interstitial oxygen in amorphous indium gallium zinc oxide (In:Ga:Zn = 1:1:4), mean over sites
functional: HSE06 + transition-state theory with r²SCAN prefactors
remark: a learned potential made the glass; not checked against measurements; it may sooner change its charge at most sites; a lower hop is often missed
log10 Γ for the lowest-barrier hop of the O–O bond onto a different pair of O, Γ in s⁻¹, q = 0, 100 °C: -5.6
log10 Γ for the lowest-barrier hop of the O–O bond onto a different pair of O, Γ in s⁻¹, q = 0, 250 °C: -0.2
log10 Γ for the lowest-barrier hop of the O–O bond onto a different pair of O, Γ in s⁻¹, q = 0, 400 °C: 2.8

interstitial O in a-InGaZnO₄ cooled at a rate of 3 K ps⁻¹, mean over sites
functional: DD-PBE0 + transition-state theory with r²SCAN prefactors
remark: a learned potential made the glass; not checked against measurements; it may sooner change its charge at some sites; a lower hop is often missed
log10 k_hop for the excess oxide ion by its lowest-barrier hop, k in s⁻¹, q = -2, 100 °C: 2.5
log10 k_hop for the excess oxide ion by its lowest-barrier hop, k in s⁻¹, q = -2, 250 °C: 5.4
log10 k_hop for the excess oxide ion by its lowest-barrier hop, k in s⁻¹, q = -2, 400 °C: 7.0

an O vacancy in amorphous In-Ga-Zn oxide (In:Ga:Zn = 1:4:1), mean over sites
functional: HISS + transition-state theory with r²SCAN prefactors
remark: a learned potential made the glass; not checked against measurements
order of magnitude (log10) of the per-second rate of the vacancy's lowest-barrier move at 100 °C, charge state +2: 3.1
order of magnitude (log10) of the per-second rate of the vacancy's lowest-barrier move at 250 °C, charge state +2: 6.0

interstitial oxygen in amorphous gallium zinc oxide (Ga:Zn = 1:2), mean over sites
functional: DD-PBE0 + transition-state theory with r²SCAN prefactors
remark: a learned potential made the glass; not checked against measurements; it may sooner change its charge at most sites; a lower hop is often missed
log10 Γ for the lowest-barrier hop of the O–O bond onto a different pair of O, Γ in s⁻¹, q = 0, 100 °C: -8.9
log10 Γ for the lowest-barrier hop of the O–O bond onto a different pair of O, Γ in s⁻¹, q = 0, 250 °C: -2.6
log10 Γ for the lowest-barrier hop of the O–O bond onto a different pair of O, Γ in s⁻¹, q = 0, 400 °C: 0.9

interstitial hydrogen in amorphous indium yttrium oxide (In:Y = 5:1), mean over sites
functional: r²SCAN + transition-state theory
remark: a learned potential made the glass; not checked against measurements
log10 k_hop(100 °C) in s⁻¹, minimum-Ea H⁺ transfer to a neighbouring O, defect charge +1: 4.9
log10 k_hop(250 °C) in s⁻¹, minimum-Ea H⁺ transfer to a neighbouring O, defect charge +1: 7.2

one Cl atom replacing one O atom in amorphous In-Ga-Zn oxide (In:Ga:Zn atomic ratio 4:2:3), mean over sites
functional: HISS + transition-state theory with r²SCAN prefactors
remark: a learned potential made the glass; not checked against measurements; a lower hop is often missed; one hop doesn't show how mobile it is
log10(rate/s⁻¹) of the lowest-barrier Cl hop to a new site, q = +1, T = 100 °C: -9.1
log10(rate/s⁻¹) of the lowest-barrier Cl hop to a new site, q = +1, T = 250 °C: -2.9
log10(rate/s⁻¹) of the lowest-barrier Cl hop to a new site, q = +1, T = 400 °C: 0.5

O vacancy in amorphous In–Ga–Zn–O with a cation ratio In:Ga:Zn of 1:2:1, mean over sites
functional: r²SCAN + transition-state theory
remark: a learned potential made the glass; not checked against measurements
order of magnitude (log10) of the per-second rate of the vacancy's lowest-barrier move at 100 °C, charge state +2: 5.0

H at an O vacancy site in amorphous In Ge oxide with In and Ge in the atomic ratio 5:1, mean over sites
functional: r²SCAN + transition-state theory
remark: a learned potential made the glass; not checked against measurements; in r2SCAN it would probably ionise first at some sites
log10 rate constant (s⁻¹) at 100 °C for transfer of H from metal to oxygen forming OH, lowest-barrier path, charge state +1: 0.0
log10 rate constant (s⁻¹) at 250 °C for transfer of H from metal to oxygen forming OH, lowest-barrier path, charge state +1: 3.8
log10 rate constant (s⁻¹) at 400 °C for transfer of H from metal to oxygen forming OH, lowest-barrier path, charge state +1: 5.9

O vacancy in amorphous In–Ga–Zn–O with a cation ratio In:Ga:Zn of 1:1:2, mean over sites
functional: HSE06 (relaxed in HSE06) + transition-state theory with r²SCAN prefactors
remark: a learned potential made the glass; not checked against measurements; leaves out hops that are too fast for the theory, which lowers the mean
order of magnitude (log10) of the per-second rate of the vacancy's lowest-barrier move at 400 °C, charge state +2: 8.0

O vacancy occupied by two H in amorphous Ga-Zn oxide with Ga:Zn = 1:5, mean over sites
functional: r²SCAN + transition-state theory
remark: a learned potential made the glass; not checked against measurements
log10 of the per-second rate, lowest barrier, for 2 M–H → H₂ at charge 0 and 100 °C: -10.9
log10 of the per-second rate, lowest barrier, for 2 M–H → H₂ at charge 0 and 250 °C: -3.8
log10 of the per-second rate, lowest barrier, for 2 M–H → H₂ at charge 0 and 400 °C: 0.2

one F atom replacing one O atom in amorphous In-Ga-Zn oxide (In:Ga:Zn atomic ratio 2:1:1), mean over sites
functional: DD-PBE0 + transition-state theory with r²SCAN prefactors
remark: a learned potential made the glass; not checked against measurements; a lower hop is often missed; one hop doesn't show how mobile it is
log10(rate/s⁻¹) of the lowest-barrier F hop to a new site, q = +1, T = 100 °C: -11.9
log10(rate/s⁻¹) of the lowest-barrier F hop to a new site, q = +1, T = 250 °C: -4.6
log10(rate/s⁻¹) of the lowest-barrier F hop to a new site, q = +1, T = 400 °C: -0.6

an O vacancy holding two H in amorphous In-Ga oxide (In:Ga = 1:1), mean over sites
functional: HISS + transition-state theory with r²SCAN prefactors
remark: a learned potential made the glass; not checked against measurements
common logarithm of the lowest-barrier rate per second for one of two metal-bound H moving to form a hydroxyl, the other H staying on metal, q = 0, 100 °C: -5.1
common logarithm of the lowest-barrier rate per second for one of two metal-bound H moving to form a hydroxyl, the other H staying on metal, q = 0, 250 °C: 0.1

H at an O vacancy site in amorphous In Sb oxide with In and Sb in the atomic ratio 5:1, mean over sites
functional: HSE06 + transition-state theory with r²SCAN prefactors
remark: a learned potential made the glass; not checked against measurements; in r2SCAN it would probably ionise first at some sites
log10(k/s⁻¹) of the lowest-barrier metal-to-metal H hop at 100 °C, q = +1: -9.6
log10(k/s⁻¹) of the lowest-barrier metal-to-metal H hop at 250 °C, q = +1: -3.0
log10(k/s⁻¹) of the lowest-barrier metal-to-metal H hop at 400 °C, q = +1: 0.7

interstitial hydrogen in amorphous indium tin oxide (In:Sn = 1:1), mean over sites
functional: HSE06 + transition-state theory with r²SCAN prefactors
remark: a learned potential made the glass; not checked against measurements
log10 k_hop(100 °C) in s⁻¹, minimum-Ea H⁺ transfer to a neighbouring O, defect charge +1: 3.6
log10 k_hop(250 °C) in s⁻¹, minimum-Ea H⁺ transfer to a neighbouring O, defect charge +1: 6.3
log10 k_hop(400 °C) in s⁻¹, minimum-Ea H⁺ transfer to a neighbouring O, defect charge +1: 7.9

H_int in a-InGaSnZnO, In:Ga:Sn:Zn = 2:1:1:2, mean over sites
functional: r²SCAN + transition-state theory
remark: a learned potential made the glass; not checked against measurements; in r2SCAN it would probably ionise first at some sites
log10(k/s⁻¹) of the lowest-barrier metal-to-metal H hop at 100 °C, q = -1: 0.8
log10(k/s⁻¹) of the lowest-barrier metal-to-metal H hop at 250 °C, q = -1: 4.4
log10(k/s⁻¹) of the lowest-barrier metal-to-metal H hop at 400 °C, q = -1: 6.4

interstitial N₂ in a-InGaZnO with In:Ga:Zn = 5:1:6, mean over sites beside voids
functional: DD-PBE0 + transition-state theory with r²SCAN prefactors
remark: a learned potential made the glass; not checked against measurements; a lower hop is often missed; one hop doesn't show how mobile it is
log10 k for the minimum-barrier hop of N₂ to a new site (k in s⁻¹), q = 0, at 100 °C: -10.5
log10 k for the minimum-barrier hop of N₂ to a new site (k in s⁻¹), q = 0, at 250 °C: -3.7
log10 k for the minimum-barrier hop of N₂ to a new site (k in s⁻¹), q = 0, at 400 °C: 0.0

interstitial oxygen in amorphous indium zinc oxide (In:Zn = 5:1), mean over sites
functional: HSE06 (relaxed in HSE06) + transition-state theory with r²SCAN prefactors
remark: a learned potential made the glass; not checked against measurements; it may sooner change its charge at most sites; a lower hop is often missed
log10 k_hop for the excess oxide ion by its lowest-barrier hop, k in s⁻¹, q = -2, 100 °C: 1.4
log10 k_hop for the excess oxide ion by its lowest-barrier hop, k in s⁻¹, q = -2, 250 °C: 4.8
log10 k_hop for the excess oxide ion by its lowest-barrier hop, k in s⁻¹, q = -2, 400 °C: 6.6

O vacancy in amorphous In–Ga–Zn–O with a cation ratio In:Ga:Zn of 1:3:6, mean over sites
functional: DD-PBE0 + transition-state theory with r²SCAN prefactors
remark: a learned potential made the glass; not checked against measurements
order of magnitude (log10) of the per-second rate of the vacancy's lowest-barrier move at 100 °C, charge state +2: 2.6
order of magnitude (log10) of the per-second rate of the vacancy's lowest-barrier move at 250 °C, charge state +2: 5.6

interstitial hydrogen in amorphous indium gallium zinc oxide (In:Ga:Zn = 4:1:1), mean over sites
functional: r²SCAN + transition-state theory
remark: a learned potential made the glass; not checked against measurements
log10 k_hop(100 °C) in s⁻¹, minimum-Ea H⁺ transfer to a neighbouring O, defect charge +1: 6.3
log10 k_hop(250 °C) in s⁻¹, minimum-Ea H⁺ transfer to a neighbouring O, defect charge +1: 8.2